First-principles data

[PBEsol] Cu₃Al [P4/mmm, tetragonal]: calculated band gap = 0.00 eV
[PBEsol] WAlN2 [P3m1], +1.2% biaxial strain in the (0001) plane: mean density of states in a window of roughly ±0.2 eV centred on E_F = 0.680 states/eV per atom, mean magnitude of the group velocity on the Fermi surface = 2.437 10⁵ m/s, energy relative to the unstrained structure = 3.976 meV per atom, average in-plane stress (σ_xx + σ_yy)/2 (tensile > 0) = 5.185 GPa
[PET-MAD-S 1.6 (machine-learned potential)] Cu₃In₂AlO₆ [C2/m, monoclinic], under uniaxial strain of +3% in the [001] direction: atomic volume = 12.4 Å³ per atom
[PBE] Pb₂SbCl [P3m1, trigonal]: ρ = 6.288 g/cm3, mean NN distance = 3.067 Å, lattice parameter a = 4.576 Å, length of lattice vector c = 8.325 Å, average of the 4 shortest interatomic distances from the Cl site = 3.127 Å
[PBE] Sn3SiO8 [Pmmm], -2% biaxial strain in the (010) plane: hole effective mass m_h* harmonically averaged over directions = 1.768 mₑ, energy relative to the unstrained structure = 14.55 meV per atom, average in-plane stress (σ_xx + σ_yy)/2 (tensile > 0) = -10.60 GPa
[r2SCAN] w-aluminium nitride: min. optical phonon freq. at Γ (imag. as negative) = 249.6 1/cm, ε_∞ (isotropic average) = 4.201, zero-frequency electronic refractive index (directional average) = 2.050, signed birefringence (n_ε − n_ω) = 0.047; vs measured: electronic permittivity = 4.6, refractive index = 2.2
[PET-MAD-S 1.6 (machine-learned potential)] CoNiSi₄ [P4/mmm, tetragonal], (001)-plane biaxial strain: +2%, cell clamped out of plane: energy relative to the unstrained structure = 10.65 meV per atom, average in-plane stress (σ_xx + σ_yy)/2 (tensile > 0) = 6.492 GPa
[MACE-MPA-0 (machine-learned potential)] MnVSi₂ [P2₁, monoclinic], ε = -3.6% along [010], all other strain components zero: energy relative to the unstrained structure = 15.88 meV per atom, σ_uniaxial (tensile > 0) = -11.84 GPa
[PBEsol] GeWO5 [I4mm] (remark: doubtful): hole effective mass m_h* harmonically averaged over directions = 1.401 mₑ
[PBE] VTaCSi [R3m, rhombohedral], -1.2% (0001) biaxial strain: atomic volume = 12.9 Å³ per atom
[HSE06@PBE] zinc(II) sulfide [P6₃mc, hexagonal], P63mc symmetry prior to optimization: calculated band gap = 3.41 eV; vs measured: ZnS (phase not stated): band gap = 3.54 eV (298 K)
[HSE03] Bi2SSeTe, sheet, +1.5% biaxial strain in its plane: calculated min. direct gap = 1.758 eV